Formula, Space group, Functional, Heat of formation [eV/atom]
NiMg8Li2, C2/m, r2SCAN meta-GGA, -0.04
NiAgF3, R-3, r2SCAN+U, -1.83
Ga3ZnAg4Ba2, P-4m2, r2SCAN meta-GGA, -0.27
CuPdSrSb2, P4/nmm, r2SCAN meta-GGA, -0.65
Sr3Na6P4S16, R3m, r2SCAN meta-GGA, -1.22
Fe2Y3Si3, Cmcm, r2SCAN meta-GGA, -0.64
Ga2In2Pd7, P-1, r2SCAN meta-GGA, -0.55
AgRh5La8, I-4, r2SCAN meta-GGA, -0.66